| formula | space group | case | theory | mean nearest-neighbour (NN) spacing [Å] | slab thickness between the outermost nuclei [Å] | min. internuclear distance [Å] |
|---|---|---|---|---|---|---|
| nickel disilicide | P$\bar{3}$m1 | (0001) face, 15.9 Å thin film | DFT (PBEsol) | 2.362 | 14.26 | 2.317 |